We ran HSE06 hybrid DFT on GeLi4O4 (P-1) and found that its calculated band gap is 4.89 eV.

We ran HSE06 hybrid DFT on Li2Mg3SnTe2 (R-3m) and found that its calculated band gap is 0.71 eV.